Simulation summary

WC-type molybdenum phosphide, +3% isotropic strain within the (10-10) plane | PET-OMat-S (machine-learned potential) | strain energy: 35.97 meV per atom | avg. in-plane stress (+ = tension): 12.71 GPa
GeSiC2 (space group R3m), -3.6% biaxial strain in the (11-20) plane, other dimensions held | DFT (PBEsol) | strain energy: 50.39 meV per atom | avg. in-plane stress (+ = tension): -20.75 GPa
B2NP (space group I-42d), +1% biaxial strain in the (110) plane | GFN1-xTB (tight binding) | strain energy: 3.166 meV per atom | avg. in-plane stress (+ = tension): 5.750 GPa
griceite (lithium fluoride), -2% isotropic strain within the (111) plane | PET-MAD-S 1.6 (machine-learned potential) | strain energy: 3.582 meV per atom | avg. in-plane stress (+ = tension): -3.713 GPa